monoclinic Cs4MoWO4S4 (C2) was studied in DFT (LDA) (remark: doubtful: it includes the strain energy of another functional's geometry), where its energy of mixing from Cs2MoO2S2 and Cs2WO2S2 in the C2/c structure equals 0.054 meV/atom.